DFT results

RPBE//r²SCAN+rVV10 gives the removal of one surface atom as Ge(g) on N adsorbed on clean Ge(100)-p(2×2) with tilted dimers, 12.5 atoms/nm² (1.28 nm² surface cell) (remark: not checked against measurements; a rebuilt layer, which a real surface needn't reach; an upper bound) a removal energy (at the easiest site found, with any ligands taken from the surface) of 4.16 eV.